Simulation summary

Task: estimate the r2SCAN+rVV10 result for CO adsorbed on GaN(0001), with H on three in four of the top Ga atoms (coverage 0.95 per nm², intact) (remark: the slab has an unscreened polarization field).
Answer: shortest adsorbate–surface C–Ga distance 2.23 Å and largest change in carbon-oxygen bond length on adsorption -0.007 Å